Calculated properties

[binary-encounter-Bethe (BEB) theory on Hartree-Fock orbitals with an ωB97M-V threshold] gaseous RuMe3, name: trimethylruthenium (remark: not checked against measurements; Hartree-Fock's electronic state may differ from DFT's): electron-impact total ionization cross section (TICS) at 50 eV = 14.4 Å², electron-impact total ionization cross section (TICS) at 70 eV = 15.1 Å², electron-impact total ionization cross section (TICS) at 100 eV = 14.7 Å², electron-impact total ionization cross section (TICS) at 200 eV = 11.7 Å², electron-impact total ionization cross section (TICS) at 500 eV = 6.86 Å², electron-impact total ionization cross section (TICS) at 1000 eV = 4.17 Å²
[binary-encounter-Bethe (BEB) theory on Hartree-Fock orbitals with an ωB97M-V threshold] gaseous MoF, name: molybdenum monofluoride (remark: not checked against measurements; Hartree-Fock's electronic state may differ from DFT's): electron-impact total ionization cross section (TICS) at 50 eV = 5.80 Å², electron-impact total ionization cross section (TICS) at 70 eV = 6.15 Å², electron-impact total ionization cross section (TICS) at 100 eV = 6.09 Å², electron-impact total ionization cross section (TICS) at 200 eV = 5.07 Å², electron-impact total ionization cross section (TICS) at 500 eV = 3.13 Å², electron-impact total ionization cross section (TICS) at 1000 eV = 1.94 Å²
[binary-encounter-Bethe (BEB) theory on Hartree-Fock orbitals with an ωB97M-V threshold] gaseous AlMe(nPr), name: methyl(propyl)aluminium (remark: not checked against measurements): electron-impact total ionization cross section (TICS) at 50 eV = 14.4 Å², electron-impact total ionization cross section (TICS) at 70 eV = 14.9 Å², electron-impact total ionization cross section (TICS) at 100 eV = 14.1 Å², electron-impact total ionization cross section (TICS) at 200 eV = 10.8 Å², electron-impact total ionization cross section (TICS) at 500 eV = 6.18 Å², electron-impact total ionization cross section (TICS) at 1000 eV = 3.71 Å²
[binary-encounter-Bethe (BEB) theory on Hartree-Fock orbitals with an ωB97M-V threshold] gaseous AlMe2(NEt2), name: (diethylamido)dimethylaluminium (remark: not checked against measurements): electron-impact total ionization cross section (TICS) at 50 eV = 20.8 Å², electron-impact total ionization cross section (TICS) at 70 eV = 22.0 Å², electron-impact total ionization cross section (TICS) at 100 eV = 21.3 Å², electron-impact total ionization cross section (TICS) at 200 eV = 16.7 Å², electron-impact total ionization cross section (TICS) at 500 eV = 9.68 Å², electron-impact total ionization cross section (TICS) at 1000 eV = 5.84 Å²
[binary-encounter-Bethe (BEB) theory on Hartree-Fock orbitals with an ωB97M-V threshold] gaseous ZrF, name: zirconium monofluoride (remark: not checked against measurements; Hartree-Fock's electronic state may differ from DFT's; a ground state's spin is unsure): electron-impact total ionization cross section (TICS) at 50 eV = 6.49 Å², electron-impact total ionization cross section (TICS) at 70 eV = 6.45 Å², electron-impact total ionization cross section (TICS) at 100 eV = 6.09 Å², electron-impact total ionization cross section (TICS) at 200 eV = 4.77 Å², electron-impact total ionization cross section (TICS) at 500 eV = 2.83 Å², electron-impact total ionization cross section (TICS) at 1000 eV = 1.74 Å²
[binary-encounter-Bethe (BEB) theory on Hartree-Fock orbitals with an ωB97M-V threshold] gaseous InMe2(NEtMe), name: (ethylmethylamido)dimethylindium (remark: not checked against measurements): electron-impact total ionization cross section (TICS) at 50 eV = 19.6 Å², electron-impact total ionization cross section (TICS) at 70 eV = 20.8 Å², electron-impact total ionization cross section (TICS) at 100 eV = 20.3 Å², electron-impact total ionization cross section (TICS) at 200 eV = 16.3 Å², electron-impact total ionization cross section (TICS) at 500 eV = 9.70 Å², electron-impact total ionization cross section (TICS) at 1000 eV = 5.92 Å²
[binary-encounter-Bethe (BEB) theory on Hartree-Fock orbitals with an ωB97M-V threshold] gaseous Hf(NH3), name: amminehafnium (remark: not checked against measurements; Hartree-Fock's electronic state may differ from DFT's): electron-impact total ionization cross section (TICS) at 50 eV = 12.1 Å², electron-impact total ionization cross section (TICS) at 70 eV = 11.5 Å², electron-impact total ionization cross section (TICS) at 100 eV = 10.3 Å², electron-impact total ionization cross section (TICS) at 200 eV = 7.50 Å², electron-impact total ionization cross section (TICS) at 500 eV = 4.17 Å², electron-impact total ionization cross section (TICS) at 1000 eV = 2.47 Å²
[binary-encounter-Bethe (BEB) theory on Hartree-Fock orbitals with an ωB97M-V threshold] gaseous InMePh, name: methyl(phenyl)indium (remark: not checked against measurements): electron-impact total ionization cross section (TICS) at 50 eV = 19.0 Å², electron-impact total ionization cross section (TICS) at 70 eV = 19.9 Å², electron-impact total ionization cross section (TICS) at 100 eV = 19.3 Å², electron-impact total ionization cross section (TICS) at 200 eV = 15.4 Å², electron-impact total ionization cross section (TICS) at 500 eV = 9.12 Å², electron-impact total ionization cross section (TICS) at 1000 eV = 5.57 Å²
[binary-encounter-Bethe (BEB) theory on Hartree-Fock orbitals with an ωB97M-V threshold] gaseous ZrOBr, name: bromooxozirconium (remark: not checked against measurements; Hartree-Fock's electronic state may differ from DFT's): electron-impact total ionization cross section (TICS) at 50 eV = 9.93 Å², electron-impact total ionization cross section (TICS) at 70 eV = 10.2 Å², electron-impact total ionization cross section (TICS) at 100 eV = 9.75 Å², electron-impact total ionization cross section (TICS) at 200 eV = 7.61 Å², electron-impact total ionization cross section (TICS) at 500 eV = 4.43 Å², electron-impact total ionization cross section (TICS) at 1000 eV = 2.68 Å²
[binary-encounter-Bethe (BEB) theory on Hartree-Fock orbitals with an ωB97M-V threshold] gaseous AlH(OiPr), name: hydrido(isopropoxo)aluminium (remark: not checked against measurements): electron-impact total ionization cross section (TICS) at 50 eV = 12.2 Å², electron-impact total ionization cross section (TICS) at 70 eV = 12.8 Å², electron-impact total ionization cross section (TICS) at 100 eV = 12.4 Å², electron-impact total ionization cross section (TICS) at 200 eV = 9.79 Å², electron-impact total ionization cross section (TICS) at 500 eV = 5.71 Å², electron-impact total ionization cross section (TICS) at 1000 eV = 3.46 Å²
[binary-encounter-Bethe (BEB) theory on Hartree-Fock orbitals with an ωB97M-V threshold] gaseous Ta(NEt2)3, name: tris(diethylamido)tantalum (remark: not checked against measurements; Hartree-Fock's electronic state may differ from DFT's): electron-impact total ionization cross section (TICS) at 50 eV = 42.9 Å², electron-impact total ionization cross section (TICS) at 70 eV = 45.2 Å², electron-impact total ionization cross section (TICS) at 100 eV = 43.8 Å², electron-impact total ionization cross section (TICS) at 200 eV = 34.6 Å², electron-impact total ionization cross section (TICS) at 500 eV = 20.2 Å², electron-impact total ionization cross section (TICS) at 1000 eV = 12.2 Å²
[binary-encounter-Bethe (BEB) theory on Hartree-Fock orbitals with an ωB97M-V threshold] gaseous MnMe(CO), name: carbonyl(methyl)manganese (remark: not checked against measurements; Hartree-Fock's electronic state may differ from DFT's; a structure keeps a stray imaginary mode): electron-impact total ionization cross section (TICS) at 50 eV = 8.48 Å², electron-impact total ionization cross section (TICS) at 70 eV = 9.10 Å², electron-impact total ionization cross section (TICS) at 100 eV = 9.06 Å², electron-impact total ionization cross section (TICS) at 200 eV = 7.55 Å², electron-impact total ionization cross section (TICS) at 500 eV = 4.68 Å², electron-impact total ionization cross section (TICS) at 1000 eV = 2.91 Å²
[binary-encounter-Bethe (BEB) theory on Hartree-Fock orbitals with an ωB97M-V threshold] gaseous GeH2(thf), name: dihydrido(tetrahydrofuran)germanium (remark: not checked against measurements): electron-impact total ionization cross section (TICS) at 50 eV = 15.1 Å², electron-impact total ionization cross section (TICS) at 70 eV = 15.7 Å², electron-impact total ionization cross section (TICS) at 100 eV = 15.1 Å², electron-impact total ionization cross section (TICS) at 200 eV = 11.8 Å², electron-impact total ionization cross section (TICS) at 500 eV = 6.89 Å², electron-impact total ionization cross section (TICS) at 1000 eV = 4.16 Å²
[binary-encounter-Bethe (BEB) theory on Hartree-Fock orbitals with an ωB97M-V threshold] gaseous Al(MeCp), name: (methylcyclopentadienyl)aluminium (remark: not checked against measurements): electron-impact total ionization cross section (TICS) at 50 eV = 16.3 Å², electron-impact total ionization cross section (TICS) at 70 eV = 16.7 Å², electron-impact total ionization cross section (TICS) at 100 eV = 15.9 Å², electron-impact total ionization cross section (TICS) at 200 eV = 12.2 Å², electron-impact total ionization cross section (TICS) at 500 eV = 7.01 Å², electron-impact total ionization cross section (TICS) at 1000 eV = 4.21 Å²
[binary-encounter-Bethe (BEB) theory on Hartree-Fock orbitals with an ωB97M-V threshold] gaseous ZrMeF, name: fluoro(methyl)zirconium (remark: not checked against measurements; Hartree-Fock's electronic state may differ from DFT's; a ground state's spin is unsure): electron-impact total ionization cross section (TICS) at 50 eV = 8.72 Å², electron-impact total ionization cross section (TICS) at 70 eV = 9.07 Å², electron-impact total ionization cross section (TICS) at 100 eV = 8.79 Å², electron-impact total ionization cross section (TICS) at 200 eV = 7.03 Å², electron-impact total ionization cross section (TICS) at 500 eV = 4.19 Å², electron-impact total ionization cross section (TICS) at 1000 eV = 2.56 Å²
[binary-encounter-Bethe (BEB) theory on Hartree-Fock orbitals with an ωB97M-V threshold] gaseous WF2(NH2), name: amidodifluorotungsten (remark: not checked against measurements; Hartree-Fock's electronic state may differ from DFT's; a ground state's spin is unsure): electron-impact total ionization cross section (TICS) at 50 eV = 7.97 Å², electron-impact total ionization cross section (TICS) at 70 eV = 8.78 Å², electron-impact total ionization cross section (TICS) at 100 eV = 8.94 Å², electron-impact total ionization cross section (TICS) at 200 eV = 7.65 Å², electron-impact total ionization cross section (TICS) at 500 eV = 4.80 Å², electron-impact total ionization cross section (TICS) at 1000 eV = 3.00 Å²
[binary-encounter-Bethe (BEB) theory on Hartree-Fock orbitals with an ωB97M-V threshold] gaseous SiH2(NCMe), name: (acetonitrile)dihydridosilicon (remark: not checked against measurements): electron-impact total ionization cross section (TICS) at 50 eV = 10.8 Å², electron-impact total ionization cross section (TICS) at 70 eV = 10.9 Å², electron-impact total ionization cross section (TICS) at 100 eV = 10.3 Å², electron-impact total ionization cross section (TICS) at 200 eV = 7.81 Å², electron-impact total ionization cross section (TICS) at 500 eV = 4.45 Å², electron-impact total ionization cross section (TICS) at 1000 eV = 2.67 Å²
[binary-encounter-Bethe (BEB) theory on Hartree-Fock orbitals with an ωB97M-V threshold] gaseous Ir(acac)(C4H6), name: (acetylacetonato)(butadiene)iridium (remark: not checked against measurements; Hartree-Fock's electronic state may differ from DFT's): electron-impact total ionization cross section (TICS) at 50 eV = 27.9 Å², electron-impact total ionization cross section (TICS) at 70 eV = 29.8 Å², electron-impact total ionization cross section (TICS) at 100 eV = 29.4 Å², electron-impact total ionization cross section (TICS) at 200 eV = 23.8 Å², electron-impact total ionization cross section (TICS) at 500 eV = 14.2 Å², electron-impact total ionization cross section (TICS) at 1000 eV = 8.64 Å²
[binary-encounter-Bethe (BEB) theory on Hartree-Fock orbitals with an ωB97M-V threshold] gaseous La(iPrCp), name: (isopropylcyclopentadienyl)lanthanum (remark: not checked against measurements; its ionization threshold is unsure; Hartree-Fock's electronic state may differ from DFT's; a ground state's spin is unsure; spin-contaminated): electron-impact total ionization cross section (TICS) at 50 eV = 25.7 Å², electron-impact total ionization cross section (TICS) at 70 eV = 26.1 Å², electron-impact total ionization cross section (TICS) at 100 eV = 24.6 Å², electron-impact total ionization cross section (TICS) at 200 eV = 18.9 Å², electron-impact total ionization cross section (TICS) at 500 eV = 10.8 Å², electron-impact total ionization cross section (TICS) at 1000 eV = 6.49 Å²
[binary-encounter-Bethe (BEB) theory on Hartree-Fock orbitals with an ωB97M-V threshold] gaseous Ru(Me-amd)2, name: bis(N,N'-dimethylacetamidinato)ruthenium (remark: not checked against measurements; Hartree-Fock's electronic state may differ from DFT's): electron-impact total ionization cross section (TICS) at 50 eV = 32.1 Å², electron-impact total ionization cross section (TICS) at 70 eV = 34.2 Å², electron-impact total ionization cross section (TICS) at 100 eV = 33.6 Å², electron-impact total ionization cross section (TICS) at 200 eV = 27.1 Å², electron-impact total ionization cross section (TICS) at 500 eV = 16.1 Å², electron-impact total ionization cross section (TICS) at 1000 eV = 9.79 Å²
[binary-encounter-Bethe (BEB) theory on Hartree-Fock orbitals with an ωB97M-V threshold] gaseous BMe2(PH3), name: dimethyl(phosphine)boron (remark: not checked against measurements): electron-impact total ionization cross section (TICS) at 50 eV = 13.0 Å², electron-impact total ionization cross section (TICS) at 70 eV = 13.3 Å², electron-impact total ionization cross section (TICS) at 100 eV = 12.6 Å², electron-impact total ionization cross section (TICS) at 200 eV = 9.59 Å², electron-impact total ionization cross section (TICS) at 500 eV = 5.44 Å², electron-impact total ionization cross section (TICS) at 1000 eV = 3.25 Å²
[binary-encounter-Bethe (BEB) theory on Hartree-Fock orbitals with an ωB97M-V threshold] gaseous Fe(C4H6)(CO)3, name: (butadiene)tricarbonyliron (remark: not checked against measurements; Hartree-Fock's electronic state may differ from DFT's): electron-impact total ionization cross section (TICS) at 50 eV = 16.7 Å², electron-impact total ionization cross section (TICS) at 70 eV = 18.6 Å², electron-impact total ionization cross section (TICS) at 100 eV = 19.0 Å², electron-impact total ionization cross section (TICS) at 200 eV = 16.3 Å², electron-impact total ionization cross section (TICS) at 500 eV = 10.2 Å², electron-impact total ionization cross section (TICS) at 1000 eV = 6.39 Å²
[binary-encounter-Bethe (BEB) theory on Hartree-Fock orbitals with an ωB97M-V threshold] gaseous MoEtCl, name: chloro(ethyl)molybdenum (remark: not checked against measurements; Hartree-Fock's electronic state may differ from DFT's): electron-impact total ionization cross section (TICS) at 50 eV = 13.5 Å², electron-impact total ionization cross section (TICS) at 70 eV = 14.1 Å², electron-impact total ionization cross section (TICS) at 100 eV = 13.6 Å², electron-impact total ionization cross section (TICS) at 200 eV = 10.6 Å², electron-impact total ionization cross section (TICS) at 500 eV = 6.20 Å², electron-impact total ionization cross section (TICS) at 1000 eV = 3.74 Å²
[binary-encounter-Bethe (BEB) theory on Hartree-Fock orbitals with an ωB97M-V threshold] gaseous Al(OiPr)2, name: diisopropoxoaluminium (remark: not checked against measurements): electron-impact total ionization cross section (TICS) at 50 eV = 19.7 Å², electron-impact total ionization cross section (TICS) at 70 eV = 21.2 Å², electron-impact total ionization cross section (TICS) at 100 eV = 20.8 Å², electron-impact total ionization cross section (TICS) at 200 eV = 16.8 Å², electron-impact total ionization cross section (TICS) at 500 eV = 9.92 Å², electron-impact total ionization cross section (TICS) at 1000 eV = 6.04 Å²